First-principles data

At the r2SCAN with HSE06 band edges level, a crystalline TaC/a-Al2O3 stack, with 2 O/nm² at the interface (remark: a learned potential made the glass; doubtful) shows an EF − Ev at the interface of 3.77 eV.

At the r2SCAN with HSE06 band edges level, crystalline Nb3Ca on amorphous Al2O3 with 7 O/nm² between them (remark: a learned potential made the glass; doubtful) shows an EF − Ev at the interface of 5.158 eV.

At the r2SCAN with hybrid band edges level, amorphous LaTaO4 on 4H-SiC (remark: a learned potential made the glass) shows a hole barrier height of 2.198 eV.

According to r2SCAN with HSE06 band edges, crystalline Pd3V on amorphous ZrO2 (remark: a learned potential made the glass; doubtful) has an EF − Ev at the interface of 3.494 eV.

At the r2SCAN with hybrid band edges level, amorphous Nd1O0.91N0.39 on 4H-SiC (remark: a learned potential made the glass; 4f levels left out) shows a hole barrier height of 0.248 eV.

At the r2SCAN with HSE06 band edges level, a largely disordered La3Ta/a-ZrO2 stack (remark: a learned potential made the glass; doubtful) shows an EF − Ev at the interface of 4.38 eV.

According to r2SCAN with hybrid band edges, amorphous Ho0.9Ga0.1O1.5 on GaN (remark: a learned potential made the glass; 4f levels left out) has a hole barrier height of 0.953 eV.

At the r2SCAN with HSE06 band edges level, crystalline MoNbC2 on amorphous Al2O3 with 2 O/nm² between them (remark: a learned potential made the glass; doubtful) shows an EF − Ev at the interface of 2.946 eV.

According to r2SCAN with HSE06 band edges, Hf3Sb on amorphous ZrO2 (remark: a learned potential made the glass; doubtful) has an EF − Ev at the interface of 4.211 eV.

According to r2SCAN with HSE06 band edges, Ru3Al on amorphous HfO2 (remark: a learned potential made the glass; doubtful) has an EF − Ev at the interface of 3.653 eV.

At the r2SCAN+rVV10 with HSE06 band edges level, the NiAl (110)–1L-Bi2Se3 interface (remark: the sheet didn't stay whole; this method failed a lab check: a barrier's change between two contacts, against spectra) shows an EF − Ev at the interface of 1.712 eV.

At the r2SCAN with HSE06 band edges level, a Mo3Au/a-ZrO2 stack (remark: a learned potential made the glass; doubtful) shows an EF − Ev at the interface of 3.676 eV.